Within PBE+U, K$_{2}$MnAlF$_{7}$ (Imma) is found to have a net magnetic moment μ of 0.00 μB/atom.

CuMnSb (I$\bar{4}$m2) was studied in BLYP, where its net magnetic moment μ equals 0.00 μB/atom.

Within PBEsol, PtNi$_{3}$ (Pmmm) (+2.4% strain along [010], no Poisson relaxation) is found to have a net magnetic moment μ of 0.59 μB/atom. Experimentally, unstrained Ni0.75Pt0.25 (alloy) has a saturation moment per atom of 0.44 μB.

Sr$_{2}$TiRuO$_{6}$ (I4/m) ((001) in-plane biaxial strain of -0.8%) was studied in AM05, where its net magnetic moment μ equals 0.19 μB/atom.